DFT results

## methylated amorphous SiO2 (a model of SiOCH), with 2.8 Si-CH3 and 1.4 OH per nm², reaction O-[C3H9Si]* + Ru(EtCp)2 → O-Ru(EtCp)* + [C3H9Si]EtCp (Ru(EtCp)2 = bis(ethylcyclopentadienyl)ruthenium) at a full inhibitor layer of (diethylamino)trimethylsilane (bound by SiMe3(NEt2) + H* → SiC3H9* + C4H11N; 0.7 per nm²), 1.45 nm² cell, gas at 10 Pa
transition-state theory on rev-vdW-DF2//r2SCAN+rVV10 results
remark: not checked against measurements; from a constrained structure, not a true saddle; one patch of a glass that a learned potential made; the slab may have a lower form; with estimated vibrations
log10 of the rate constant of the reaction from the adsorbed state in s⁻¹ (250 °C): -28.6

## solid Zn2(C8H18NO)2(Et)2 (C8H18NO has SMILES CC(CN(C)C)C(C)(C)[O-]), molecular solid, space group: P21/c, formula units per primitive cell: 2
r2SCAN-D4//rev-vdW-DF2 results
remark: the same calculation in rev-vdW-DF2 missed its lab check on differences between like compounds; melting and decomposition are ignored; this method overstates metal-organics' vapor pressures, on average over tenfold
log10 of the vapor pressure in Pa (25 °C): -2.6
log10 of the vapor pressure in Pa (125 °C): 2.6
log10 of the vapor pressure in Pa (175 °C): 4.3
log10 of the vapor pressure in Pa (225 °C): 5.6
sublimation temperature at a vapor pressure of 1 Torr: 387 K

## conversion of adsorbed CHCHC and adsorbed oxygen into adsorbed CCHC and adsorbed OH on Rh(211)
harmonic transition-state theory on r2SCAN+rVV10//rev-vdW-DF2 results
remark: the same calculation in rev-vdW-DF2 missed its lab check on barriers; a much lower path may exist; the slab's lower magnetic state isn't used
log10 of the forward rate constant in s⁻¹ (200 °C, per site at unit coverages): -2.7
log10 of the forward rate constant in s⁻¹ (300 °C, per site at unit coverages): 0.1
log10 of the forward rate constant in s⁻¹ (400 °C, per site at unit coverages): 2.0
log10 of the backward rate constant in s⁻¹ (300 °C, per site at unit coverages): 1.0

## amorphous InGaZnO₄ (a-InGaZnO₄), O atom (bonded to 2 In, 1 Ga and 1 Zn at 2.04 to 2.25 Å), melt-quench model no. 7, without defects
HSE06 on r2SCAN geometries results
remark: such values missed their lab check; a learned potential made the glass
quadrupole coupling C_Q of ¹⁷O: -2.50 MHz

## hydrogenated amorphous carbon with 36 atomic percent hydrogen (simulated as C₉₆H₅₄), one Ar atom, bottleneck of a single cell, C27 ring, center 1.47 Å from nearest unperturbed host atom, min. contact Ar–H 2.23 Å
r2SCAN+rVV10 results
remark: the glass is a bond-switching model
length of the hop over the barrier: 6.5 Å
largest net move of an atom of the glass in the hop over the barrier: 0.2 Å
barrier of that single hop from its shallower side (at coarser settings): 1.51 eV
barrier of that single hop from its deeper side (at coarser settings): 1.83 eV

## amorphous InGaO_x (In/Ga = 1/1), O atom (bonded to 2 In and 1 Ga; 3.97 Å from the defect) at an O vacancy holding two H (charge +2; as one H on metal and a hydroxyl; the missing O was bonded to 2 In and 1 Ga; nearest metals Ga at 1.9 Å, In at 2.3 Å, In at 2.3 Å, Ga at 3.6 Å and In at 3.7 Å)
LAK on r2SCAN geometries results
remark: such values missed their lab check; a learned potential made the glass
quadrupole coupling C_Q of ¹⁷O: 4.29 MHz

## (111)-oriented Si slab with each top Si atom singly terminated by H, recoil ejection of SiH from the surface, kick 25° from the outward normal at a random open azimuth to the group SiH as a whole, which has 3 Si-Si bonds to the surface and whose Si lies 1.50 Å below the highest atom, 1.15 nm² cell at 0 K
r2SCAN molecular dynamics results
remark: this method missed its lab check on differences between elements' cohesive energies
threshold recoil energy: 9.77 eV
ratio of the threshold recoil energy to the frozen-atom removal energy: 1.41

## polycrystalline fluorite CoSi2 interconnect line with no liner, aspect ratio of 2, T = 295 K, totally diffuse walls, grain length matching line width
PBEsol + a Boltzmann-Landauer line model results
remark: not checked against measurements; some of the line model's inputs missed their lab checks; the grain boundaries' resistance may not be converged; a grain boundary is taken without spin, though a magnetic state lies lower; the grain boundaries' resistance may depend on the cell
resistance per length (8 nm wide trench): 3520 Ω/μm
resistance per length (10 nm wide trench): 1890 Ω/μm
resistance per length (15 nm wide trench): 623 Ω/μm
resistance per length (20 nm wide trench): 290 Ω/μm
resistance per length (50 nm wide trench): 29.1 Ω/μm

## gas-phase reaction TeH(OMe) → TeH2 + HCHO
PBE0-D3(BJ) results
remark: not checked against measurements
reaction enthalpy at 298 K: 30.3 kJ/mol
reaction entropy at 298 K and 1 bar: 137 J/(mol K)

## Si₂₇C₁₈O₄₅H₅₄ model of organosilicate glass (SiCOH) with a methyl-to-silicon ratio of 2:3, reaction Si-O + HBr → Si-Br + H-O of one molecule with one Si-O bond, for one reaction site picked to give a low-energy product, where O joining 2 Si at 134° is displaced from Si bonded to 3 O and 1 C, breaking a 1.64 Å bond
PBE0-D3(BJ) on r2SCAN+rVV10 geometries results
remark: barely checked against measurements; the glass is a bond-switching model; probably about 0.2 eV too low, to judge by coupled cluster on molecules
transition-state energy (relative to the free gas and the empty glass): 1.14 eV
activation barrier (from the molecule's lowest state beside the bond): 1.32 eV

## native tungsten oxide, modeled as amorphous WO₃ with 4.1 OH groups per nm², relative to amorphous SiO₂ with 4.1 OH groups per nm², initial uptake of MoCl5 after the inhibitor bis(dimethylamino)dimethylsilane (100 Pa; a layer with a one-molecule gap in each cell wherever it stays), precursor pressure at the surface 10 Pa
transition-state theory on r2SCAN+rVV10 (no better than guessing on published processes) results
remark: this method missed its lab check on sticking probabilities; first steps on ideal surfaces, not a film's selectivity; one patch of a glass that a learned potential made; the slab has a lower form; this approach missed its lab check on selectivity; uptake on oxidised W is rough
log10 of the uptake rate on oxidised W over that on SiO2 (250 °C): 4.9

## reaction of [In(H₂O)₆]³⁺ with CH₃S⁻ in water to give [In(CH₃S)(H₂O)₅]²⁺ and H₂O, ligand, in any protonation state: methanethiolate
ωB97M-V/SMD//B3LYP-D4 with 12 explicit outer waters plus a DLPNO-CCSD(T) correction found without them results
remark: the same calculation in ωB97M-V/SMD missed its lab check; the method's mean absolute error on like measurements is 2.3 log units; a structure keeps a stray imaginary mode
log10 of the binding constant at 25 °C: 12.3